Calculated properties

1. Co in Fm-3m, (110) surface, 6.1 Å film: PBEsol workfunction 4.61 eV [lab value: Co (fcc, Fm-3m): work function 5 eV]
2. HfSnO4 in P2_1/m, (010) slab, 6.9 Å film: PBEsol mean nearest-neighbor separation 1.989 Å, distance between the top and bottom atomic planes of the slab 5.796 Å, minimum distance between any two atoms 1.942 Å